At the PET-MAD-S 1.6 (machine-learned potential) level, RbCdAs (P4/nmm) shows a formation energy per atom of -0.55 eV/atom. At the r2SCAN level, NbMn₄Al (F-43m) shows a formation energy per atom of 0.07 eV/atom. According to LDA, SnGeTe₃ (R-3) (remark: doubtful: it includes the strain energy of another functional's geometry) has a formation energy per atom of 0.01 eV/atom. At the PET-OMat-S (machine-learned potential) level, RhNiCuSi (F-43m) shows a formation energy per atom of -0.40 eV/atom. At the r2SCAN+SOC level, ZrNbIn (I4mm) shows a formation energy per atom of -0.12 eV/atom. At the SevenNet-0 (machine-learned potential) level, ordered CoGeS₀.₅Te₁.₅ (R3m) shows a formation energy per atom of -0.12 eV/atom. According to rVV10, TiTeSe (Cm) has a formation energy per atom of -0.86 eV/atom. At the HSE06 level, La₃Sb₂Se (P-3m1) (remark: doubtful: it includes the strain energy of another functional's geometry) shows a formation energy per atom of -1.76 eV/atom. According to r2SCAN+SOC, TlGa₄AlP₆ (P3m1) has a formation energy per atom of -0.42 eV/atom. According to r2SCAN, LaPdGe₂Si (I4mm) has a formation energy per atom of -0.72 eV/atom. At the r2SCAN+rVV10 level, CaCo₂BP (I4mm) shows a formation energy per atom of -0.61 eV/atom. According to PBEsol, TaRuCu₄ (F-43m) has a formation energy per atom of -0.02 eV/atom. According to HSE06, Pb6S2TeSe3 (Cm) has a formation energy per atom of -0.56 eV/atom. At the r2SCAN+rVV10 level, ordered Hf₁.₅Zr₀.₅Pd (P4mm) shows a formation energy per atom of -0.52 eV/atom. According to r2SCAN, HfP₂ (hafnium diphosphide) (P6/mmm) has a formation energy per atom of -0.17 eV/atom. According to HSE06, Zr2Ti3Al (R-3m) (remark: doubtful: it includes the strain energy of another functional's geometry) has a formation energy per atom of -0.03 eV/atom. At the HSE06 level, Zr3Ti3SiAs2 (P-62m) (remark: doubtful: it includes the strain energy of another functional's geometry) shows a formation energy per atom of -1.10 eV/atom. According to HSE06, ReGa (P213) (remark: doubtful: it includes the strain energy of another functional's geometry) has a formation energy per atom of 0.15 eV/atom. At the PBEsol level, AlCoRhNi (Pmmm) shows a formation energy per atom of -0.34 eV/atom. According to BEEF-vdW, RuTaCN (Amm2) has a formation energy per atom of -0.10 eV/atom. At the r2SCAN level, Hg₅ZnS₂Te₄ (P3m1) shows a formation energy per atom of -0.25 eV/atom. At the LDA level, MgPb₄S₅ (Immm) shows a formation energy per atom of -0.76 eV/atom. At the r2SCAN+SOC level, ZrZn₃ (Pm-3m) shows a formation energy per atom of -0.28 eV/atom. At the HSE06 level, IrPt2Ni (Pmmm) (remark: doubtful) shows a formation energy per atom of -0.10 eV/atom.